Calculations on Zn4O3S (space group I-42m) with DFT-HSE06 yield a conduction-band effective mass of 0.21 m₀.